Computed values

SnSi7 in P-43m, cubic (biaxially strained by -0.5% in the (001) plane) was studied in GFN1-xTB (tight binding), where its energy relative to the unstrained structure equals 0.432 meV/atom and its average of the two in-plane principal stresses (tension taken as positive) equals -0.608 GPa.
SnSiO4 in P2 (-1.5% uniaxial strain along [100]) was studied in PBEsol, where its energy relative to the unstrained structure equals 0.619 meV/atom and its axial stress under uniaxial loading (tensile positive) equals -0.963 GPa.
Ga3AlN4 in P3m1, trigonal (+2.4% [0001]/[1-100] shear strain) was studied in GFN1-xTB (tight binding), where its energy relative to the unstrained structure equals 0.959 meV/atom and its shear stress τ equals 0.997 GPa.
Cu2CdSnTe4 in I-42m, tetragonal (biaxially strained by -1.2% in the (001) plane) was studied in PBEsol, where its energy relative to the unstrained structure equals 1.558 meV/atom and its average of the two in-plane principal stresses (tension taken as positive) equals -0.692 GPa.
Fe8Co7Ni in P4/mmm (-1% biaxial strain in the (001) plane) was studied in PBE (remark: doubtful), where its energy relative to the unstrained structure equals 1.617 meV/atom.
Ga3AlPSb3 in Cm, monoclinic (+1.2% [100]/[010] shear strain) was studied in PBE, where its energy relative to the unstrained structure equals 0.322 meV/atom and its shear stress τ equals 0.310 GPa.
Within PBE+D3, Sr2ZnBi2 in Ibam (+2.4% uniaxial strain along [001], other dimensions held) is found to have an energy relative to the unstrained structure of 3.320 meV/atom and an axial stress under uniaxial loading (tensile positive) of 1.245 GPa.
Within SevenNet-0+D3(BJ) (machine-learned potential), WMoS2Te2 in P3m1, trigonal (biaxially strained by -1.5% in the (0001) plane) is found to have an energy relative to the unstrained structure of 5.668 meV/atom and an average of the two in-plane principal stresses (tension taken as positive) of -3.157 GPa.
Within PET-OMat-S (machine-learned potential), monoclinic Cu2SnS3 (biaxially strained by +2% in the (001) plane) is found to have an energy relative to the unstrained structure of 5.959 meV/atom and an average of the two in-plane principal stresses (tension taken as positive) of 2.297 GPa.
Within SevenNet-l3i5 (machine-learned potential), B2 VRu (biaxially strained by +2% in the (001) plane) is found to have an energy relative to the unstrained structure of 8.733 meV/atom and an average of the two in-plane principal stresses (tension taken as positive) of 5.181 GPa.
GeSi5 in Pm, monoclinic (+1.2% [010]/[001] shear strain) was studied in Tersoff (force field), where its energy relative to the unstrained structure equals 0.434 meV/atom and its shear stress τ equals 0.569 GPa.
Within vdW-DF2, TiSi in Cmmm, orthorhombic (biaxially strained by +2% in the (100) plane) (remark: doubtful) is found to have an energy relative to the unstrained structure of 6.330 meV/atom.
FeGeSi in Ima2, orthorhombic (+3.6% [001]/[100] shear strain) was studied in PET-OMat-S (machine-learned potential), where its energy relative to the unstrained structure equals 3.218 meV/atom and its shear stress τ equals 2.084 GPa.
Within PET-OMAD-S (machine-learned potential), Pt3Sb in I4/mmm, tetragonal (+1.5% [100]/[001] shear strain) is found to have an energy relative to the unstrained structure of 0.467 meV/atom and a shear stress τ of 0.613 GPa.
HfZr2TiN4 in Pmm2 (+2% uniaxial strain along [100], other dimensions held) was studied in PET-OMat-S (machine-learned potential), where its energy relative to the unstrained structure equals 6.168 meV/atom and its axial stress under uniaxial loading (tensile positive) equals 8.391 GPa.
Within rVV10, PdPbBi in I4mm (+1.5% biaxial strain in the (001) plane) (remark: doubtful: it includes the strain energy of another functional's geometry) is found to have an energy relative to the unstrained structure of -8.315 meV/atom.